{"formula": "baddeleyite-type HfO₂", "case": "In dopant on a Hf site adjacent to Li in an interstitial position, charge 0, atom: Li with 5 O at 1.86 to 2.11 Å, 1 In at 2.36 Å and 1 Hf at 2.62 Å, part of the defect", "xc": "HSE06 ΔSCF on r²SCAN geometries", "remark": "such values missed their lab check, which had only other elements", "Li 1s XPS chemical shift vs. Li on the Hf site (q = -3) [eV]": 0.97}
{"formula": "ZB GaAs", "case": "Zn dopant on a Ga site adjacent to Li in an interstitial position, charge 0, atom: Li with 4 As at 2.46 to 2.53 Å, 1 Zn at 2.79 Å and 5 Ga at 2.88 to 2.95 Å, part of the defect", "xc": "PBEsol ΔSCF on r²SCAN geometries", "remark": "such values missed their lab check, which had only other elements; one k-point can split like atoms by about 0.3 eV; less sure, as charge may have moved towards the hole", "Li 1s XPS chemical shift vs. Li on the Ga site (q = -2) [eV]": 2.44}
{"formula": "beta-Ga₂O₃", "sg": "#12", "case": "Ca dopant on a Ga site adjacent to Li in an interstitial position, charge 0, on the Ga site with 6 O at 1.94 to 2.07 Å, atom: Li with 3 O at 1.74 to 1.80 Å and 3 Ga at 2.36 to 2.51 Å, part of the defect", "xc": "HSE06 ΔSCF on r²SCAN geometries", "remark": "such values missed their lab check, which had only other elements", "Li 1s XPS chemical shift vs. Li on the Ga site (q = -2) [eV]": 1.53}
{"formula": "2H-AlN", "case": "Ge dopant on an Al site adjacent to a Li dopant on an Al site, charge -1, atom: Li with 4 N at 2.01 to 2.06 Å, part of the defect", "xc": "r²SCAN ΔSCF", "remark": "such values missed their lab check, which had only other elements", "Li 1s XPS chemical shift vs. Li on the Al site (q = -2) [eV]": 0.55, "initial-state contribution to the Li 1s core-level shift relative to substitutional Li on the Al site in charge state -2 [eV]": 0.55, "final-state contribution to the Li 1s core-level shift relative to Li on the Al site in charge state -2 [eV]": 0.00}